DFT results

| crystal | space group | system | theory | remark | result |
|---|---|---|---|---|---|
| Ga3P2As | P63mc | Cd substituting for Ga (next to 1 As and 3 P), 1 in 24 | r²SCAN+D3(BJ)-ATM | doubtful | net spin moment of the cell 0.365 μB; largest spin moment on one atom 0.040 μB |
| Rb2FeSe2O6 | R-3m | Cu on the Fe site (Cu(Fe)), 1 of 4 replaced | DFT (PBEsol) | - | net spin moment of the cell 13 μB; largest spin moment on one atom 3.628 μB |
| CoB2O4 | C2/c | Sb on the Co site (Sb(Co)), 25% Sb-doped | PBEsol+SOC | not the ground state | net spin moment of the cell 7.991 μB; largest spin moment on one atom 2.448 μB; largest orbital moment on one atom, in size 0.140 μB |
| RbLiBr2 | P4/nmm | Te on the Br site (Te(Br)) (6-fold site), 1 of 16 replaced | r²SCAN+D3(BJ) | - | net spin moment of the cell 1 μB; largest spin moment on one atom 0.502 μB |
| Na3Tl2Br5 | C2/m | neutral Br vacancy (6-fold site), 30-atom cell | BEEF-vdW | - | net spin moment of the cell 1 μB; largest spin moment on one atom 0.076 μB |
| 3R beta-CuCNS | - | Te on the N site (Te(N)), 1 of 13 replaced | DFT (PBEsol) | - | net spin moment of the cell 1 μB; largest spin moment on one atom 0.290 μB |
| B2PSb | R3m | neutral interstitial F (F(i)), 32-site supercell | EV93 | doubtful: the moment doesn't fit the electron count, so bands are partly filled on this k-mesh | net spin moment of the cell 0.777 μB; largest spin moment on one atom 0.125 μB |
| Zr3Pt4Sb4 | I-42m | neutral Sb vacancy (8-fold site), 33-atom cell | optB88-vdW | doubtful | net spin moment of the cell 0.346 μB; largest spin moment on one atom 0.034 μB |
| double perovskite LiLa2MoO6 | - | N on the O site (N(O)) (site 2 of 3), 1 of 24 replaced | hybrid DFT (HSE06) | - | net spin moment of the cell 3 μB; largest spin moment on one atom 0.563 μB |
| Mg6SnO8 | Fm-3m | Cu substituting for Mg, 1 in 24 | mBEEF | - | net spin moment of the cell 1 μB; largest spin moment on one atom 0.698 μB |
| Na2AgTlCl6 | R3 | Pb on the Tl site (Pb(Tl)), 1 of 4 replaced | AM05 | doubtful | net spin moment of the cell 0.001 μB; largest spin moment on one atom 0.000 μB |
| Mn2VPO7 | Cm | neutral interstitial Li (Li(i)), 33-site supercell | DFT (PBEsol) | - | net spin moment of the cell 31 μB; largest spin moment on one atom 4.049 μB |
| CaAl4O7 | C2/c | Hf substituting for Ca, 1 in 4 | DFT (r2SCAN) | doubtful: the moment doesn't fit the electron count, so bands are partly filled on this k-mesh | net spin moment of the cell 0.896 μB; largest spin moment on one atom 0.383 μB |
| Y6MoO12 | R-3 | Hf on the Y site (Hf(Y)), 1 of 12 replaced | DFT (PBEsol) | - | net spin moment of the cell 1 μB |
| SnTiO3 | Pm | Bi on the Sn site (Bi(Sn)), 1 of 6 replaced | DFT (r2SCAN) | - | net spin moment of the cell 1 μB; largest spin moment on one atom 0.219 μB |
| RhGaSe3 | - | Sn on the Ga site (Sn(Ga)) in a sheet, 1 of 4 replaced | DFT (LDA) | doubtful | net spin moment of the cell 0.180 μB; largest spin moment on one atom 0.030 μB |
| Zn3S2Se | P31m | Sb on the Zn site (Sb(Zn)) (next to 4 S), 16.7% Sb-doped | CAM-B3LYP | doubtful: the cells may be in different spin or electronic states, so their differences needn't come from the stated change | net spin moment of the cell 0.000 μB; largest spin moment on one atom 0.000 μB |
| Co11Pd3 | P3m1 | Ni on the Pd site (Ni(Pd)) (site 3 of 3), 11.1% Ni-doped | DFT (r2SCAN) | doubtful: differences from other cells or methods may come from unequal k-meshes, smearings or other settings | net spin moment of the cell 62.48 μB |
| wurtzite CdSe | P6_3mc | Sn on the Se site (Sn(Se)), 1 of 18 replaced | DFT (LDA) | doubtful: the moment doesn't fit the electron count, so bands are partly filled on this k-mesh | net spin moment of the cell 2.25 μB; largest spin moment on one atom 0.497 μB |
| Hf5S7Se3 | - | As on the S site (As(S)) (site 6 of 7) in a sheet, 1 of 14 replaced | DFT (r2SCAN) | doubtful | net spin moment of the cell 0.333 μB; largest spin moment on one atom 0.070 μB |
| Mg2GeSi2O8 | C2/m | neutral Mg vacancy defect (Vac(Mg)), 26-site supercell | HLE17 | - | net spin moment of the cell 2 μB; largest spin moment on one atom 0.786 μB |
| In2Ga4N5As | P3 | neutral In vacancy defect (Vac(In)) (4-fold site), 36-site supercell | vdW-DF | - | net spin moment of the cell 3 μB; largest spin moment on one atom 0.560 μB |
| Rb2NiS2 | Immm | As on the S site (As(S)), 6.25% As-doped | DFT (LDA) | - | net spin moment of the cell 1 μB; largest spin moment on one atom 0.321 μB |
| CdZnGeO4 | Cm | neutral Ge vacancy defect (Vac(Ge)) (6-fold site), 28-site supercell | DFT (r2SCAN) | - | net spin moment of the cell 4 μB |